[HSE06] FeSeCl7 [P1]: calculated band gap Eg = 3.44 eV
[r2SCAN] TiTaMo₂ intermetallic [Fm-3m]: calculated band gap Eg = 0.00 eV
[r2SCAN] Cr₉CoB₆ (chromium cobalt boride) [I4/m]: elastic modulus c16 = 17.6 GPa
[r2SCAN+rVV10] BiNi₂Se₂ (bismuth nickel selenide) [P6₃/mmc]: V/N = 19.1 A^3/atom
[r2SCAN+rVV10] indium(II) telluride (InTe) [C2/m]: centroid of the occupied Te 5p PDOS (E_VBM = 0) = -2.42 eV
[HSE06] PbPu₂O₆ (lead plutonium oxide) [C2/m]: calculated band gap Eg = 3.04 eV
[r2SCAN+rVV10] RbAgHgCl₄ (rubidium silver mercury chloride) [P2₁/m]: average atomic basin volume of rubidium from Bader analysis = 27.7 Å3, average atomic basin volume of silver from Bader analysis = 19.9 Å3, average atomic basin volume of mercury from Bader analysis = 22.9 Å3, average atomic basin volume of chlorine from Bader analysis = 30.7 Å3
[r2SCAN+rVV10] Na₂Sc₂PaSe₆ (sodium scandium protactinium selenide) [C2/m]: effective density of states in the valence band at 300 K = 1.2e+21 cm⁻³, energy offset ΔE to the next same-spin valence band = 1.71 eV, energy spacing ΔE between the α- and β-spin valence-band tops = 1.61 eV
[r2SCAN+rVV10] RbCdSbBr6 [P312]: ΔE(VB1–VB2) = 0.72 eV
[r2SCAN] RuRh₄Ga₅ intermetallic [P4/mmm]: average atomic basin volume of ruthenium from Bader analysis = 16.0 Å3, average atomic basin volume of rhodium from Bader analysis = 16.3 Å3, average atomic basin volume of gallium from Bader analysis = 10.8 Å3
[r2SCAN] V₁₄FeRu intermetallic [P4/mmm]: V-3d N(EF) per eV per V atom = 1.14, Fe-3d N(EF) per eV per Fe atom = 0.58, Ru-4d N(EF) per eV per Ru atom = 0.39
[r2SCAN+rVV10] C₁₂H₁₃BN₈ [P2₁]: elastic modulus c46 = 2.0 GPa
[r2SCAN+rVV10 shifted to the HSE06 gap] Rb4Ce3DyS8 [R-3m]: RI at 589 nm (polarization ⊥ c) = 2.09, index of refraction along c at a wavelength of 589 nm = 1.98
[r2SCAN] Rh₂VGe (rhodium vanadium germanide) [Cmcm]: average Bader charge of Rh = -0.69 e, average Bader charge of V = 1.20 e, average Bader charge of Ge = 0.18 e
[r2SCAN+rVV10] Ru(CO)₆(BF₄)₂ [I4/m]: effective mass of conduction electrons within the a–b plane = 12 m_e, electron m* (∥ c) = 5.8 m_e
[r2SCAN] PdRhGeO₆ [P4₂nm]: formation energy from the elements = -1.04 eV/atom
[r2SCAN+rVV10] bismuth arsenide (BiAs) [R3m]: average Bader charge of Bi = 0.62 e, average Bader charge of As = -0.62 e
[r2SCAN] Rh₅Pt₄ intermetallic [I4/mmm]: number of electrons in occupied 4d states per Rh atom = 8.1, rhodium 4d band centre (filled states only, Fermi level at zero) = -2.97 eV, number of electrons in occupied 5d states per Pt atom = 8.9, platinum 5d band centre (filled states only, Fermi level at zero) = -3.76 eV
[r2SCAN] In6Sn5 [C2/m]: ε2^inter(3 eV) = 8.3, ε2^inter(5 eV) = 2.1
[r2SCAN+SOC] Sn2Te3 [Pnma]: valence-band spin splitting = 0.00 meV, VB spin-splitting coefficient α = 0.00 eV Å, magnitude of the conduction-band spin splitting = 0.00 meV, linear spin-splitting coefficient of the conduction band = 0.00 eV Å
[HSE06] CuMg₁₄CoO₁₆ (copper magnesium cobalt oxide) [Pmmm]: largest magnitude of the magnetisation integrated over one Co-centred atomic sphere = 2.60 μ_B, largest magnitude of the magnetisation integrated over one Cu-centred atomic sphere = 0.75 μ_B
[r2SCAN] NaLi2(NH)(NH2) [Pm]: E_hull = 16 meV atom⁻¹, cohesion energy = 3.08 eV/atom, ρ = 1.58 g/cm³
[r2SCAN+rVV10] CaSn(H₂PO₂)₆ [R-3]: effective mass of holes in the a–b plane = 4.6 m_e, effective mass of holes in the c direction = 4.4 m_e
[r2SCAN] Tl₆RuO₆ (thallium ruthenium oxide) [R-3]: total DOS at the Fermi energy calculated with SOC = 0.18 per eV per atom
[r2SCAN+rVV10] Cs₂Na₂USe₄ (cesium sodium uranium selenide) [C2/m]: centroid of the occupied Se 4p PDOS (E_VBM = 0) = -1.82 eV
[r2SCAN+rVV10] Cs2CuMnSe4 [Fddd]: calculated band gap of the insulating spin channel = 1.55 eV
[r2SCAN+rVV10] KTl2OsCl8 [P2/m]: E_hull = 91 meV atom⁻¹, cohesion energy = 3.17 eV/atom, ρ = 4.43 g/cm³, ΔEf with SOC = -1.084 eV/atom
[r2SCAN] Ti5Fe4Sb4 [R3m]: number of electrons in occupied 3d states per Ti atom = 3.0, titanium 3d band centre (filled states only, Fermi level at zero) = -1.93 eV, number of electrons in occupied 3d states per Fe atom = 7.0, iron 3d band centre (filled states only, Fermi level at zero) = -1.92 eV, number of electrons in occupied 5s states per Sb atom = 1.5, antimony 5s band centre (filled states only, Fermi level at zero) = -10.58 eV
[r2SCAN+rVV10] Rb₃LiCe₂S₆ (rubidium lithium cerium sulfide) [C2/m]: hole effective mass at 3° from the normal to the ab plane = 8.7 m_e, effective hole mass at right angles to that direction = 2.5 m_e
[r2SCAN+rVV10] C₈H₁₆CuN₂O₅ [Pmmn]: average Bader charge of N = -1.04 e, average Bader charge of H = 0.13 e, average Bader charge of Cu = 1.16 e, average Bader charge of C = 0.65 e, average Bader charge of O = -1.26 e
[r2SCAN+U shifted to the HSE06 gap] Sr₂ScWO₆ (strontium scandium tungsten oxide) [P-1]: zero-frequency electronic refractive index = 2.19, high-frequency dielectric constant = 4.80, index of refraction n for 589 nm light = 2.32, Δn(λ → ∞) = 0.038, birefringence at a wavelength of 589 nm = 0.139, E_onset (direct absorption, α = 1/μm) = 2.47 eV
[r2SCAN] Ba₄Sr₃Zn intermetallic [P4/mmm]: formation energy from the elements = -0.06 eV/atom